At the r2SCAN level, monoclinic Cd1 Cu2 Ge1 S2 Se2 (C2) shows a density of 5.19 g cm⁻³, a ΔE vs. competing phases of 12 meV atom⁻¹ and a cohesive energy of 3.43 eV/atom.